Simulation summary

α-Al₂O₃, Hg atom occupying an Al lattice site, charge +2, spin 1/2, about C1 symmetry, nucleus: O with 3 Al at 1.89 to 2.02 Å and 1 Hg at 2.00 Å, 2.82 Å from the atom with the most spin by DD-PBE0 on HSE06 geometries → isotropic ¹⁷O HFCC -6.43 MHz, axial component of the ¹⁷O hyperfine tensor, (A∥ − A_iso)/2 -7.58 MHz, ¹⁷O nuclear quadrupole coupling e²Qq/h -10.7 MHz, N↑ − N↓ in the atom's Voronoi cell 0.036 electrons
monoclinic HfO2 [P21/c], C on O's site next to Nb on Hf's site, charge -2, spin 1/2, on the O site with 4 Hf at a mean 2.20 Å, about C1 symmetry, nucleus: O with 3 Hf at 2.12 to 2.14 Å and 1 Nb at 2.36 Å, 2.36 Å from the atom with the most spin by r2SCAN on HSE06 geometries (remark: in a test radical the isotropic part was over 25% off the all-electron value) → isotropic ¹⁷O HFCC -7.65 MHz, axial component of the ¹⁷O hyperfine tensor, (A∥ − A_iso)/2 -2.05 MHz
quartz (SiO₂) [P3₂21, No. 154], complex formed by a Zr atom occupying a Si lattice site and a Zr atom occupying a Si lattice site, charge -1, spin 1/2, about C1 symmetry, nucleus: O with 2 Si at 1.61 to 1.62 Å, 3.58 Å from the atom with the most spin by DD-PBE0 on HSE06 geometries (remark: a lower, rearranged state exists) → isotropic ¹⁷O HFCC -11.4 MHz, axial component of the ¹⁷O hyperfine tensor, (A∥ − A_iso)/2 -0.94 MHz, ¹⁷O nuclear quadrupole coupling e²Qq/h -5.32 MHz, N↑ − N↓ in the atom's Voronoi cell 0.022 electrons
cubic Y2O3 [Ia-3], Zr on Y's site, charge 0, spin 1/2, on the Y site with 6 O at a mean 2.28 Å, about C3 symmetry, nucleus: O with 1 Zr at 2.25 Å and 3 Y at 2.29 to 2.33 Å, 2.25 Å from the atom with the most spin, mean of 3 alike by PBEsol on HSE06 geometries → isotropic ¹⁷O HFCC -4.26 MHz, axial component of the ¹⁷O hyperfine tensor, (A∥ − A_iso)/2 -1.40 MHz, ¹⁷O nuclear quadrupole coupling e²Qq/h -1.02 MHz, N↑ − N↓ in the atom's Voronoi cell 0.017 electrons
monoclinic ZrO₂, complex formed by a N atom occupying an O lattice site and a Hf atom occupying a Zr lattice site, charge +2, spin 1/2, on the O site with 3 Zr at a mean 2.09 Å, about C1 symmetry, nucleus: O with 3 Zr at 2.07 to 2.17 Å, 2.63 Å from the atom with the most spin by PBEsol on HSE06 geometries → isotropic ¹⁷O HFCC -3.56 MHz, axial component of the ¹⁷O hyperfine tensor, (A∥ − A_iso)/2 -5.95 MHz, ¹⁷O nuclear quadrupole coupling e²Qq/h 0.44 MHz, N↑ − N↓ in the atom's Voronoi cell 0.040 electrons
ordered Hf₀.₅Zr₀.₅O₂ [Pc, No. 7], complex formed by an Al atom occupying a Zr lattice site and an Al atom occupying a Zr lattice site, polar orthorhombic phase, Hf and Zr in alternate (001) planes, charge -1, spin 1/2, about C1 symmetry, nucleus: O with 1 Al at 1.87 Å and 1 Hf at 2.21 Å, with the most spin by PBEsol on HSE06 geometries (remark: this charge is never the stable one) → isotropic ¹⁷O HFCC -29.0 MHz, axial component of the ¹⁷O hyperfine tensor, (A∥ − A_iso)/2 -93.9 MHz, ¹⁷O nuclear quadrupole coupling e²Qq/h -9.44 MHz, N↑ − N↓ in the atom's Voronoi cell 0.615 electrons
β-Ga₂O₃, complex formed by a Li atom occupying a Ga lattice site and a F atom occupying an O lattice site, charge +2, spin 3/2, on the Ga site with 4 O at a mean 1.84 Å and the O site with 4 Ga at a mean 2.01 Å, about Cs symmetry, nucleus: O with 1 Li at 1.88 Å and 2 Ga at 2.02 Å, with the most spin by r2SCAN on HSE06 geometries (remark: the ground state is unsure; in a test radical the isotropic part was over 25% off the all-electron value) → isotropic ¹⁷O HFCC -33.9 MHz, axial component of the ¹⁷O hyperfine tensor, (A∥ − A_iso)/2 -42.2 MHz
tetragonal SrTiO₃, complex formed by a H interstitial and an Al atom occupying a Ti lattice site, charge +1, spin 1/2, about C1 symmetry, nucleus: O with 1 H at 1.82 Å, 1 Al at 1.89 Å, 1 Ti at 2.22 Å and 3 Sr at 2.71 to 2.86 Å, 2.37 Å from the atom with the most spin by HSE06 (remark: some of the distortion may be the host's own) → isotropic ¹⁷O HFCC -44.9 MHz, axial component of the ¹⁷O hyperfine tensor, (A∥ − A_iso)/2 -66.0 MHz, ¹⁷O nuclear quadrupole coupling e²Qq/h -6.68 MHz, electric field gradient asymmetry parameter 0.28, N↑ − N↓ in the atom's Voronoi cell 0.418 electrons, site-projected net spin of s character (PAW sphere) 0.009 electrons
rutile GeO2 [P42/mnm], Si on Ge's site next to a vacancy of O, charge +1, spin 1/2, about C2v symmetry, nucleus: O with 3 Ge at 1.88 to 1.90 Å, 1.88 Å from the atom with the most spin, mean of 2 alike by DD-PBE0 on HSE06 geometries (remark: this charge is never the stable one) → isotropic ¹⁷O HFCC -25.1 MHz, axial component of the ¹⁷O hyperfine tensor, (A∥ − A_iso)/2 -4.09 MHz, ¹⁷O nuclear quadrupole coupling e²Qq/h 8.35 MHz, N↑ − N↓ in the atom's Voronoi cell 0.026 electrons
hafnon (HfSiO₄), complex formed by a Ti atom occupying a Hf lattice site and a F atom occupying an O lattice site, charge -1, spin 1, about Cs symmetry, nucleus: O with 1 Si at 1.61 Å, 1 Hf at 2.13 Å and 1 Ti at 2.26 Å, 2.26 Å from the atom with the most spin by r2SCAN on HSE06 geometries (remark: in a test radical the isotropic part was over 25% off the all-electron value) → isotropic ¹⁷O HFCC 1.72 MHz, axial component of the ¹⁷O hyperfine tensor, (A∥ − A_iso)/2 0.18 MHz
cubic MgO [Fm3̄m, No. 225], Nb atom occupying a Mg lattice site, charge +1, spin 1, about D4h symmetry, nucleus: O with 5 Mg at 2.06 to 2.13 Å and 1 Nb at 2.18 Å, 2.18 Å from the atom with the most spin, mean of 2 alike by PBEsol on HSE06 geometries → isotropic ¹⁷O HFCC 0.98 MHz, axial component of the ¹⁷O hyperfine tensor, (A∥ − A_iso)/2 3.31 MHz, ¹⁷O nuclear quadrupole coupling e²Qq/h -1.05 MHz, N↑ − N↓ in the atom's Voronoi cell 0.106 electrons